Formula, Symmetry, System, Theory, Result
trigonal Pb₃Po₂Se, #164, -, HSE06 hybrid DFT, calculated band-gap energy 0.6 eV
hexagonal NaCuAs, #194, "wavelength: 1550, thickness: 10", DFT (PBE), b* component in CIE L*a*b* color space 3; C* value in CIELAB colour space 44; solar absorptance αs (flat surface) 47 %; luminous transmittance in daylight (10 nm film) 84 %; hyperbolic window width ΔE 1.11 eV; difference in reflectivity between polarization directions at a wavelength of 1550 nm 12 points
tetragonal BaPd₂Ge₂, #139, "wavelength: 633, thickness: 10", "PBE, for the best-conducting or the mean polarisation", Epl of the lowest plasmon mode (best-conducting or average polarization) 11.44 eV
trigonal indium selenide bromide (InSeBr), #156, -, r²SCAN+rVV10, enthalpy of formation -0.8 eV atom⁻¹